{"formula": "Ba2VSi2O8", "sg": "P4bm", "case": "double counting: following, kelvin: 600", "xc": "r2SCAN+DMFT at 600 K, paramagnetic", "max. long-lived local moment mz (DMFT, PM phase) [μB]": 1.02, "largest DMFT instantaneous on-site magnetic moment (z component) [μB]": 1.57}
{"formula": "orthorhombic perovskite ScVO₃", "case": "j: 1.2, double counting: following, bands: r2scan, kelvin: 600", "xc": "r2SCAN+DMFT at 600 K with J = 1.2 eV, paramagnetic", "max. long-lived local moment mz (DMFT, PM phase) [μB]": 2.00, "largest DMFT instantaneous on-site magnetic moment (z component) [μB]": 2.20}
{"formula": "Na₄RuO₄", "sg": "P1̄", "case": "double counting: following, bands: r2scan, kelvin: 600", "xc": "r2SCAN+DMFT at 600 K, paramagnetic", "max. long-lived local moment mz (DMFT, PM phase) [μB]": 1.59, "largest DMFT instantaneous on-site magnetic moment (z component) [μB]": 2.02}
{"formula": "CuCr2O4", "sg": "I41/amd", "case": "double counting: fixed, bands: pbesol, kelvin: 600", "xc": "PBEsol+DMFT at 600 K with a fixed double counting, paramagnetic", "max. long-lived local moment mz (DMFT, PM phase) [μB]": 2.90, "largest DMFT instantaneous on-site magnetic moment (z component) [μB]": 3.05}
{"formula": "Sc₂IrO₆", "sg": "P321", "case": "u: 8.0, double counting: following, bands: r2scan, kelvin: 600", "xc": "r2SCAN+DMFT at 600 K with U = 8 eV, paramagnetic", "max. long-lived local moment mz (DMFT, PM phase) [μB]": 1.99, "largest DMFT instantaneous on-site magnetic moment (z component) [μB]": 2.376}